First-principles data

Within rev-vdW-DF2, Mo(N(CH3)2)3 adsorbed on Si-terminated tetragonal MoSi2(112) precovered with 1.2 N(CH3)2 per nm² (supercell area of 1.65 nm²) is found to have a shortest Mo–Si bond length between adsorbate and surface of 2.44 angstrom, a shortest bond from adsorbate Mo to surface Mo of 3.19 angstrom, a shortest N–Si bond length between adsorbate and surface of 1.82 angstrom, a maximum Mo-N bond length within the adsorbate of 2.50 angstrom and a maximum C-N bond length within the adsorbate of 1.47 angstrom.